formula & symmetry & method & result \\
\hline
SrCa3Rh & P-1 & r²SCAN & occupation n_4d per Rh atom 9.1; centroid of the occupied Rh 4d PDOS (EF = 0) -1.85 eV \\
C20H20I2N8 & P-1 & r2SCAN+rVV10 & occupation n_2p per C atom 2.7; VBM-referenced center of mass of the occupied C 2p partial DOS -5.20 eV; occupation n_1s per H atom 0.6; VBM-referenced center of mass of the occupied H 1s partial DOS -5.92 eV; occupation n_2p per N atom 3.7; VBM-referenced center of mass of the occupied N 2p partial DOS -4.48 eV \\
tetragonal Rh₃GeB & P4/mbm & r²SCAN & occupation n_2p per B atom 2.3; centroid of the occupied B 2p PDOS (EF = 0) -4.99 eV \\
monoclinic K₃BiNp₂Se₆ & C2/m & r2SCAN+rVV10 & occupation n_3p per K atom 6.0; VBM-referenced center of mass of the occupied K 3p partial DOS -14.31 eV; occupation n_6s per Bi atom 2.0; VBM-referenced center of mass of the occupied Bi 6s partial DOS -10.92 eV; occupation n_6p per Bi atom 2.2; occupation n_6d per Np atom 1.9 \\
tetragonal Ta₂Pd₉Ga & P4/mmm & r²SCAN & occupation n_4p per Ga atom 2.1; centroid of the occupied Ga 4p PDOS (EF = 0) -4.13 eV \\
triclinic Pb₂P₂O₇ & P-1 & r²SCAN & occupation n_6s per Pb atom 1.9; VBM-referenced center of mass of the occupied Pb 6s partial DOS -4.83 eV; occupation n_6p per Pb atom 0.8; VBM-referenced center of mass of the occupied Pb 6p partial DOS -3.65 eV; occupation n_3p per P atom 1.1; VBM-referenced center of mass of the occupied P 3p partial DOS -5.33 eV \\
triclinic C₅H₈N₆OS₂ & P-1 & r2SCAN+rVV10 & occupation n_2p per C atom 2.3; VBM-referenced center of mass of the occupied C 2p partial DOS -6.22 eV; occupation n_1s per H atom 0.5; VBM-referenced center of mass of the occupied H 1s partial DOS -6.99 eV; occupation n_2p per O atom 4.7; VBM-referenced center of mass of the occupied O 2p partial DOS -4.02 eV \\
Ba2Pt4GeAs3 & P-4m2 & r²SCAN & occupation n_5p per Ba atom 6.0; centroid of the occupied Ba 5p PDOS (EF = 0) -13.16 eV; occupation n_5d per Pt atom 9.1; centroid of the occupied Pt 5d PDOS (EF = 0) -3.47 eV; occupation n_4s per Ge atom 1.6; centroid of the occupied Ge 4s PDOS (EF = 0) -8.57 eV \\
monoclinic La₂PtSi & P2₁/m & r²SCAN & occupation n_5d per La atom 2.1; centroid of the occupied La 5d PDOS (EF = 0) -2.22 eV; occupation n_4f per La atom 0.2; centroid of the occupied La 4f PDOS (EF = 0) -1.75 eV; occupation n_5d per Pt atom 8.9; centroid of the occupied Pt 5d PDOS (EF = 0) -3.54 eV \\
monoclinic Pd₂IrTe₄ & C2/m & r²SCAN & occupation n_4d per Pd atom 9.2; centroid of the occupied Pd 4d PDOS (EF = 0) -3.40 eV; occupation n_5d per Ir atom 8.1; centroid of the occupied Ir 5d PDOS (EF = 0) -3.11 eV; occupation n_5s per Te atom 1.8; centroid of the occupied Te 5s PDOS (EF = 0) -12.05 eV \\
rhombohedral NiRh₄Ga₃ & R-3m & r²SCAN & occupation n_3d per Ni atom 8.7; centroid of the occupied Ni 3d PDOS (EF = 0) -2.11 eV; occupation n_4d per Rh atom 8.4; centroid of the occupied Rh 4d PDOS (EF = 0) -2.84 eV; occupation n_4s per Ga atom 1.0; centroid of the occupied Ga 4s PDOS (EF = 0) -7.78 eV \\
rhombohedral Rb₃AsF₆ & R3 & r²SCAN & occupation n_2p per F atom 5.7; VBM-referenced center of mass of the occupied F 2p partial DOS -3.06 eV \\
orthorhombic Y₃RhPt₂Zn₂In & Amm2 & r²SCAN & occupation n_3d per Zn atom 10; centroid of the occupied Zn 3d PDOS (EF = 0) -7.19 eV; occupation n_5s per In atom 1.2; centroid of the occupied In 5s PDOS (EF = 0) -6.09 eV; occupation n_5p per In atom 2.3; centroid of the occupied In 5p PDOS (EF = 0) -2.90 eV \\
Hf2Ni2Bi & P4/mbm & r²SCAN & occupation n_6p per Bi atom 3.6; centroid of the occupied Bi 6p PDOS (EF = 0) -4.20 eV \\
orthorhombic LuCmSe₃ & Cmcm & r2SCAN+rVV10 & occupation n_5d per Lu atom 1.9; occupation n_4f per Lu atom 14; VBM-referenced center of mass of the occupied Lu 4f partial DOS -4.71 eV; Cm 6d orbital occupancy per atom 1.9; Cm 5f orbital occupancy per atom 7.1; occupied Cm 5f band center relative to the VBM -3.29 eV \\
monoclinic ordered Ba₃As₁.₅P₀.₅ & P2₁/c & r2SCAN+rVV10 & occupation n_5p per Ba atom 6.0; VBM-referenced center of mass of the occupied Ba 5p partial DOS -13.08 eV; occupation n_4s per As atom 1.8; VBM-referenced center of mass of the occupied As 4s partial DOS -8.67 eV; occupation n_4p per As atom 4.9; VBM-referenced center of mass of the occupied As 4p partial DOS -0.71 eV \\
trigonal CaPt(PO₄)₂ & P-3 & r²SCAN & occupation n_5d per Pt atom 7.6; VBM-referenced center of mass of the occupied Pt 5d partial DOS -3.41 eV; occupation n_3p per P atom 1.1; VBM-referenced center of mass of the occupied P 3p partial DOS -5.45 eV; occupation n_2p per O atom 5.0; VBM-referenced center of mass of the occupied O 2p partial DOS -3.31 eV \\
Ni2FeAl & I4/mmm & r²SCAN & occupation n_3d per Ni atom 8.9; centroid of the occupied Ni 3d PDOS (EF = 0) -2.53 eV; occupation n_3d per Fe atom 6.6; centroid of the occupied Fe 3d PDOS (EF = 0) -3.66 eV; occupation n_3p per Al atom 2.8; centroid of the occupied Al 3p PDOS (EF = 0) -4.16 eV \\
hexagonal SrAuIn & P-62m & r²SCAN & occupation n_5d per Au atom 9.7; centroid of the occupied Au 5d PDOS (EF = 0) -4.79 eV; occupation n_5s per In atom 1.5; centroid of the occupied In 5s PDOS (EF = 0) -5.27 eV; occupation n_5p per In atom 2.6; centroid of the occupied In 5p PDOS (EF = 0) -2.32 eV \\
cubic Ca₆Pb₂NCl & Fm-3m & r2SCAN+rVV10 & occupation n_3p per Cl atom 5.7; VBM-referenced center of mass of the occupied Cl 3p partial DOS -7.79 eV \\
Ti2Cr3Co & R-3m & r²SCAN & occupation n_3d per Ti atom 2.8; centroid of the occupied Ti 3d PDOS (EF = 0) -1.64 eV; occupation n_3d per Cr atom 5.2; centroid of the occupied Cr 3d PDOS (EF = 0) -2.02 eV; occupation n_3d per Co atom 7.8; centroid of the occupied Co 3d PDOS (EF = 0) -2.46 eV \\
tetragonal ordered Mg₀.₅Zn₀.₅Cu₂Ga & P4/mmm & r²SCAN & occupation n_3d per Cu atom 9.8; centroid of the occupied Cu 3d PDOS (EF = 0) -3.77 eV; occupation n_3d per Zn atom 10; centroid of the occupied Zn 3d PDOS (EF = 0) -8.07 eV; occupation n_4s per Ga atom 1.4; centroid of the occupied Ga 4s PDOS (EF = 0) -7.35 eV \\
Nb2Mn3Ir & C2/m & r²SCAN & occupation n_4d per Nb atom 4.3; centroid of the occupied Nb 4d PDOS (EF = 0) -2.06 eV; occupation n_3d per Mn atom 5.6; centroid of the occupied Mn 3d PDOS (EF = 0) -2.84 eV; occupation n_5d per Ir atom 7.9; centroid of the occupied Ir 5d PDOS (EF = 0) -3.68 eV \\
triclinic C₁₄H₁₀N₈S₂ & P-1 & r2SCAN+rVV10 & occupation n_2p per C atom 2.8; VBM-referenced center of mass of the occupied C 2p partial DOS -4.52 eV; occupation n_1s per H atom 0.7; VBM-referenced center of mass of the occupied H 1s partial DOS -5.39 eV; occupation n_2p per N atom 3.2; VBM-referenced center of mass of the occupied N 2p partial DOS -4.65 eV \\
cubic Lu₂ZnO₄ & Fd-3m & r²SCAN & occupation n_5d per Lu atom 1.3; VBM-referenced center of mass of the occupied Lu 5d partial DOS -2.69 eV; occupation n_4f per Lu atom 14; VBM-referenced center of mass of the occupied Lu 4f partial DOS -1.76 eV; occupation n_3d per Zn atom 10; VBM-referenced center of mass of the occupied Zn 3d partial DOS -4.61 eV \\
tetragonal ordered Hf₀.₅Zr₀.₅Al₃ & I4mm & r²SCAN & occupation n_5d per Hf atom 3.6; centroid of the occupied Hf 5d PDOS (EF = 0) -2.55 eV; occupation n_4d per Zr atom 3.6; centroid of the occupied Zr 4d PDOS (EF = 0) -2.39 eV; occupation n_3p per Al atom 2.1; centroid of the occupied Al 3p PDOS (EF = 0) -3.78 eV \\
Co5Al2GeB2 & P4/mbm & r²SCAN & occupation n_4p per Ge atom 3.0; centroid of the occupied Ge 4p PDOS (EF = 0) -5.01 eV; occupation n_2p per B atom 2.7; centroid of the occupied B 2p PDOS (EF = 0) -5.13 eV \\
tetragonal MnNiRhGe & I-4m2 & r²SCAN & occupation n_4s per Ge atom 1.4; centroid of the occupied Ge 4s PDOS (EF = 0) -10.08 eV; occupation n_4p per Ge atom 3.1; centroid of the occupied Ge 4p PDOS (EF = 0) -4.69 eV \\
tetragonal Mg₂Rh₅PtB₂ & P4/mbm & r²SCAN & occupation n_4d per Rh atom 8.4; centroid of the occupied Rh 4d PDOS (EF = 0) -2.85 eV; occupation n_5d per Pt atom 8.9; centroid of the occupied Pt 5d PDOS (EF = 0) -3.33 eV; occupation n_2p per B atom 2.4; centroid of the occupied B 2p PDOS (EF = 0) -4.69 eV \\
triclinic TlSr₂OsO₆ & P1 & r²SCAN & occupation n_2p per O atom 4.9; VBM-referenced center of mass of the occupied O 2p partial DOS -3.47 eV \\
orthorhombic Ca₃(PO₄)₂ & Amm2 & r²SCAN & occupation n_3p per P atom 1.1; VBM-referenced center of mass of the occupied P 3p partial DOS -5.02 eV; occupation n_2p per O atom 5.2; VBM-referenced center of mass of the occupied O 2p partial DOS -2.78 eV \\
La2Pd5Zn2 & P4/mmm & r²SCAN & occupation n_3d per Zn atom 9.9; centroid of the occupied Zn 3d PDOS (EF = 0) -7.40 eV \\